Simulation summary

Within DFT (r2SCAN), Ir (space group #225) (in biaxial tension in (100), equal strains in the plane, free along its normal) is found to have an Ir–Ir bond length (most elongated bond, biaxial strain ε = 0%) of 2.718 Å, an Ir–Ir bond length (most elongated bond, biaxial strain ε = 0.8%) of 2.739 Å, an Ir–Ir bond length (most elongated bond, biaxial strain ε = 2%) of 2.772 Å, an Ir–Ir bond length (most elongated bond, biaxial strain ε = 4%) of 2.826 Å and an Ir–Ir bond length (most elongated bond, biaxial strain ε = 6%) of 2.881 Å.